Simulation summary

orthorhombic Ga₃AlPAs₃ [Pmm2, No. 25], ε_[010] = -0.75%, uniaxial by DFT (LDA) → average volume per atom 21.7 Å3/atom
trigonal PbGe [P3m1, No. 156], at the lattice parameters of SnGe by MACE-MPA-0 (machine-learned potential) → frequency of the lowest Γ-point optical mode (negative values denote imaginary frequencies) 13.43 1/cm
orthorhombic MnCoNi₄ [Pmmm, No. 47] by MACE-MPA-0 (machine-learned potential) → average volume per atom 11.3 Å3/atom
Ti2Nb3 [R-3m] by DFT-r2SCAN → DOS within ~0.2 eV of EF 1.431 states/eV per atom, intraband plasma frequency ωp (isotropic average) 4.838 eV, basal-plane Drude plasma energy ħω_p 4.995 eV, bare c-axis plasma frequency ωp,c 4.508 eV, directionally averaged resistivity–mean free path product 8.236 10⁻¹⁶ Ω m², ab-plane ρ × λ 7.693 10⁻¹⁶ Ω m²
rhombohedral BaRh₂Si [R3̄m, No. 166] by DFT-HSE06 → average volume per atom 21.2 Å3/atom
trigonal MgCdSSe [P3m1, No. 156], ε_biax = -1% in the (0001) plane by DFT-r2SCAN → energy relative to the unstrained structure 1.619 meV atom⁻¹, average of the two in-plane principal stresses (tension taken as positive) -0.927 GPa
monoclinic MoP₂ [C2/m, No. 12] by PBEsol+DMFT → maximum long-time d-shell magnetic moment in the paramagnetic phase 0.055 μB, max. instantaneous d moment 1.713 μB, quasiparticle mass enhancement 1.058
rhombohedral Y₆MoO₁₂ [R3̄, No. 148], ε_[112̄0] = -3%, uniaxial by DFT-r2SCAN → energy relative to the unstrained structure 6.897 meV atom⁻¹, uniaxial stress σ (positive in tension) -5.510 GPa
monoclinic Ga₂S₃, pressure: 8 GPa by r2SCAN+D3(BJ)-ATM → computed min. direct gap 2.696 eV [lab value: Ga2S3 (Cc) at ambient pressure: band gap = 2.8 eV]
monoclinic Zn₃PCl₃ [Pm, No. 6] by DFT-r2SCAN → frequency of the lowest Γ-point optical mode (negative values denote imaginary frequencies) 54.23 1/cm, one-third of the trace of the high-frequency dielectric tensor 3.998, directionally averaged long-wavelength refractive index 2.000
cubic MgLaScCd [F4̄3m, No. 216], ε_[100] = -1%, uniaxial by DFT-HSE06 (remark: without LO-TO splitting) → maximum zone-center phonon frequency (no LO-TO splitting) 214 1/cm
hexagonal ScPtIn [P6̄2m, No. 189] by DFT-PBEsol → DOS within ~0.2 eV of EF 0.660 states/eV per atom
CdHgSe2 [P-4m2] by DFT-r2SCAN (remark: doubtful: two programs disagree under PBEsol) → average lattice thermal conductivity at 300 K 1.186 W m-1 K-1, lattice contribution to the thermal conductivity normal to the c axis at 300 K 1.271 W m-1 K-1, lattice thermal conductivity κL along c at 300 K 1.016 W m-1 K-1, orientation-averaged phonon thermal conductivity at 300 K for isotopically pure material 1.192 W m-1 K-1
tetragonal Ag₅BrI₄ [I4/mmm, No. 139] by DFT-HSE06 → computed bandgap energy 1.86 eV
tetragonal Sc₃Pd₂Cu [P4/mmm, No. 123] by DFT-r2SCAN (remark: doubtful: the average over energy may be far from the value at the Fermi level itself, and can even change the other way) → DOS within ~0.2 eV of EF 0.684 states/eV per atom
monoclinic Lu₄N₂S₂Se [C2/m, No. 12] by DFT-r2SCAN → one-third of the trace of the high-frequency dielectric tensor 6.242, directionally averaged long-wavelength refractive index 2.498